First-principles data

Crystal  Case  Theory  Remark  Result
bare W2N(001) (tetragonal, β-Mo2N-type)  reaction MoCl5 → MoCl3* + Cl* + Cl* (in which further bonds part too), simulation cell cross-section 1.46 nm²  rev-vdW-DF2//r²SCAN+rVV10  not checked against measurements; its electronic state is in doubt; other bonds change too; the slab has a lower form  reaction energy (from the separated reactants to the adsorbed products, with the surface annealed) -7.48 eV
amorphous HfO2 with 6.7 OH per nm²  reaction O-H* + Hf(NMe2)4 → O-Hf(NMe2)3* + HNMe2 (Hf(NMe2)4 = tetrakis(dimethylamido)hafnium) at a full inhibitor layer of HCOOH (bound by HCOOH + OH* → CHO2* + H2O; 6.7 per nm²), less one molecule per cell,, 1.19 nm² cell  ωB97M-V//r²SCAN+rVV10  not checked against measurements; one patch of a glass that a learned potential made; other bonds change too; the inhibitors move aside, over an unknown barrier  reaction energy (from the separated reactants to the adsorbed products) -1.77 eV; reaction energy (from the separated reactants to the separated products) -1.19 eV
clean TiN(100)  reaction C6H13S* + H2 → HexSH + H* at a full inhibitor layer of hexanethiol (bound by HexSH → C6H13S* + ½ H2; 5.6 per nm²), simulation cell cross-section 1.78 nm²  optB88-vdW//r²SCAN+rVV10  r2SCAN+rVV10 missed its lab check on layers' densities and losses  reaction energy (from the separated reactants to the adsorbed products) 1.12 eV; reaction energy (from the separated reactants to the separated products) 2.55 eV; desorption energy of the gaseous product 1.43 eV
bare Ru(0001) slab  reaction C4H7O2* + H2O → nPrCOOH + OH* at a full inhibitor layer of butanoic acid (bound by nPrCOOH → C4H7O2* + ½ H2; 6.3 per nm²), simulation cell cross-section 1.57 nm²  RPBE//r²SCAN+rVV10  r2SCAN+rVV10 missed its lab check on layers' densities and losses  reaction energy (from the separated reactants to the adsorbed products) 1.22 eV; reaction energy (from the separated reactants to the separated products) -0.73 eV; desorption energy of the gaseous product -1.95 eV
hydroxylated monoclinic ZrO2(-111), with 4.5 bridging OH per nm², carrying the product of Ru(C6H6)(chd) → Ru(C6H6)* + chd  reaction Ru(C6H6)* + H2 → RuH(C6H6·H)*, simulation cell cross-section 1.33 nm²  HSE06-D3(BJ)//r²SCAN+rVV10  not checked against measurements; the path runs on past a lower product  reaction energy (from the separated reactants to the adsorbed products) -0.23 eV
a-SiO2 (4.1 OH/nm²)  reaction Mo(CO)6 → Mo(CO)5* + CO at a full inhibitor layer of octylphosphonic acid (bound by OctPO3H2 + OH* → PC8H18O3* + H2O; 4.1 per nm²), less one molecule per cell,, simulation cell cross-section 1.45 nm²  rev-vdW-DF2//r²SCAN+rVV10  not checked against measurements; one patch of a glass that a learned potential made; the reference layer relaxed to a lower form; the slab has a lower form  reaction energy (from the separated reactants to the adsorbed products) 1.12 eV
bare W(110) slab  reaction HfCp(OMe)3 → C8H13HfO3* + H* (by C-H scission; HfCp(OMe)3 = (cyclopentadienyl)trimethoxohafnium) at a full inhibitor layer of butanethiol (bound by BuSH → C4H9S* + ½ H2; 6.1 per nm²), less one molecule per cell,, simulation cell cross-section 1.48 nm²  optB88-vdW//r²SCAN+rVV10  not checked against measurements; the inhibitors move aside, over an unknown barrier; the reference layer relaxed to a lower form  reaction energy (from the separated reactants to the adsorbed products) 0.54 eV
bare Mo(110) slab  reaction [C6H13S]* + MoCl5 → Cl* + [C6H13S]MoCl4* at a full inhibitor layer of hexanethiol (bound by HexSH → C6H13S* + ½ H2; 5.9 per nm²), less one molecule per cell,, simulation cell cross-section 1.54 nm²  rev-vdW-DF2//r²SCAN+rVV10  not checked against measurements; the reference layer relaxed to a lower form  reaction energy (from the separated reactants to the adsorbed products) -4.12 eV
bare Cu(111)  reaction [C4H9S]* + AlHMe2 → Me* + [C4H9S]AlHMe (AlHMe2 = hydridodimethylaluminium) at a full inhibitor layer of butanethiol (bound by BuSH → C4H9S* + ½ H2; 6.1 per nm²), 1.48 nm² cell  r²SCAN+rVV10  not checked against measurements  reaction energy (from the separated reactants to the separated products) 1.07 eV
Si(100)-(2×1), with one OH and one H on each dimer, and every OH on the same side of the row  reaction Si-H* + Ru(tmm)(CO)3 → Si-Ru(CO)3(tmm·H)* (Ru(tmm)(CO)3 = tricarbonyl(trimethylenemethane)ruthenium), 1.18 nm² cell  r²SCAN+rVV10  not checked against measurements  reaction energy (from the separated reactants to the adsorbed products) -0.78 eV
OH-terminated disordered RuO2 layer on Ru(0001) at 3.8 OH/nm², modelling native ruthenium oxide  reaction C4H9S* + H2 → BuSH + H* at a full inhibitor layer of butanethiol (bound by BuSH + OH* → C4H9S* + H2O; 3.8 per nm²), simulation cell cross-section 1.57 nm²  r²SCAN+rVV10  this method missed its lab check on layers' densities and losses; a structure isn't fully relaxed; its electronic state is in doubt; one patch of a glass that a learned potential made; other bonds change too  reaction energy (from the separated reactants to the adsorbed products) -0.42 eV; desorption energy of the gaseous product 2.00 eV
amorphous MoO3 with 4.1 OH/nm² (model of the native oxide on Mo)  reaction Hf(NMe2)4 → Hf(NMe2)3* + NMe2* (Hf(NMe2)4 = tetrakis(dimethylamido)hafnium) at a full inhibitor layer of 3-hexyne (bound by hexyne + H* → C6H11*; 2.7 per nm²), less one molecule per cell,, simulation cell cross-section 1.46 nm²  HSE06-D3(BJ)//r²SCAN+rVV10  not checked against measurements; a surface atom is drawn up, over an unknown barrier; one patch of a glass that a learned potential made  reaction energy (from the separated reactants to the adsorbed products) -1.44 eV